Calculated properties

a mean-field microkinetic model on RPBE//rev-vdW-DF2 (worse than guessing on published processes) predicts that a thermal Mo(PF3)6–SiH4–H2 ABC ALD cycle for MoSi2 on the Mo/Si-terminated (110) face of tetragonal MoSi2 (doses: 10 Pa for 2 s then 100 Pa for 10 s then 100 Pa for 10 s, with 5 s purges) (remark: this model missed its lab check; no growth of MoSi2; that may be false, as this functional puts deposition too far uphill) has a net Mo deposition per ALD cycle at 400 °C of 0.00 atoms/nm² and a net Si deposition per ALD cycle at 400 °C of 0.00 atoms/nm².